Computed values

lone nickel atom on a free-standing one-layer 1T-TiS₂ membrane with two S vacancies, one in each face and as near each other as possible (relaxed adsorption geometry) was studied in r2SCAN+rVV10 (remark: this method missed its lab check), where its out-of-plane distance from the center plane of the sheet equals 1.88 Å.
one Cs atom on free-standing graphene with a single C vacancy whose 3 rim atoms are replaced by N (where it lands) was studied in r2SCAN+rVV10 (remark: this method missed its lab check), where its out-of-plane distance from the center plane of the sheet equals 2.51 Å.
Within r2SCAN+rVV10, one Na atom on free-standing monolayer h-BN with a four-atom hole (one N and its three neighbours) whose 6 rim atoms each carry one H (at the transition state for passing through) is found to have an out-of-plane distance from the center plane of the sheet of 0.41 Å, an electrons lost by Na according to Bader charge analysis of 0.53 e, a site-projected moment of Na (Hirshfeld scheme) of 0.36 μB, a net magnetic moment (spin) of 1 μB, a shortest Na–H distance d_min of 2.20 Å and a shortest Na–N distance d_min of 2.67 Å.
Within r2SCAN+rVV10, a single Ru adatom on free-standing pristine monolayer 1H-WSe₂ under 4% biaxial tensile strain (at its energetically most favourable site) is found to have an out-of-plane distance from the center plane of the sheet of 1.25 Å, an electrons lost by Ru according to Bader charge analysis of -0.05 e, a site-projected moment of Ru (Hirshfeld scheme) of 0.00 μB, a net magnetic moment (spin) of 0 μB, a shortest Ru–W distance d_min of 2.19 Å and a shortest Ru–Se distance d_min of 2.38 Å.
isolated K atom on a suspended pristine 1H-TaS₂ monolayer (relaxed adsorption geometry) was studied in rev-vdW-DF2 (remark: the same calculation in r2SCAN+rVV10 missed its lab check), where its out-of-plane distance from the center plane of the sheet equals 3.93 Å.
Within r2SCAN+rVV10, isolated Re atom on a suspended pristine 1H-MoTe₂ monolayer (transition-state structure for through-plane migration across the sheet) is found to have an out-of-plane distance from the center plane of the sheet of 2.64 Å, an electrons lost by Re according to Bader charge analysis of 0.01 e, a site-projected moment of Re (Hirshfeld scheme) of 2.00 μB, a net magnetic moment (spin) of 3 μB, a shortest Re–Te distance d_min of 2.51 Å and a shortest Re–Mo distance d_min of 2.64 Å.
Y (single atom) / free-standing pristine 1L GaS (at its energetically most favourable site) was studied in r2SCAN+rVV10 (remark: a lower state that displaces an atom of the sheet isn't counted), where its out-of-plane distance from the center plane of the sheet equals 3.53 Å, its electrons lost by Y according to Bader charge analysis equals 1.75 e, its site-projected moment of Y (Hirshfeld scheme) equals 0.17 μB, its net magnetic moment (spin) equals 1 μB, its shortest Y–S distance d_min equals 2.57 Å and its shortest Y–Ga distance d_min equals 2.69 Å.
one He atom on free-standing pristine monolayer InSe (at the TS for diffusion through the layer) was studied in r2SCAN+rVV10, where its vertical distance from the central plane of the sheet equals 2.11 Å, its atoms-in-molecules (Bader) charge of the helium atom equals -0.08 e, its minimum He(guest)–In(sheet) distance equals 2.50 Å, its minimum He(guest)–Se(sheet) distance equals 2.50 Å, its pore expansion (mean in-plane displacement of the nearest atoms away from the guest) equals 0.11 Å and its maximum displacement d_max of any atom in the sheet equals 0.14 Å.
Within r2SCAN+rVV10, isolated Ta atom on free-standing monolayer 1H-MoS₂ with one Re-for-Mo substitution (transition-state structure for through-plane migration across the sheet) is found to have an out-of-plane distance from the center plane of the sheet of 0.71 Å, an electrons lost by Ta according to Bader charge analysis of 1.62 e, a site-projected moment of Ta (Hirshfeld scheme) of 0.00 μB, a net magnetic moment (spin) of 0 μB, a shortest Ta–S distance d_min of 2.31 Å and a shortest Ta–Re distance d_min of 2.52 Å.
one Cu atom on free-standing monolayer 1T-HfS2 with two S vacancies, one in each face and as close as they can be (where it lands) was studied in r2SCAN+rVV10 (remark: this method missed its lab check), where its out-of-plane distance from the center plane of the sheet equals 1.13 Å.
Within r2SCAN+rVV10, V adatom on freestanding h-BN monolayer with one B vacancy and 3 O substituents on its rim (relaxed adsorption geometry) (remark: this method missed its lab check) is found to have an out-of-plane distance from the center plane of the sheet of 1.73 Å.
Within r2SCAN+rVV10, one Sb atom on suspended monolayer 1H-MoS₂ where the two S atoms of one column are both exchanged for O (relaxed adsorption geometry) (remark: this method missed its lab check) is found to have an out-of-plane distance from the center plane of the sheet of 4.09 Å.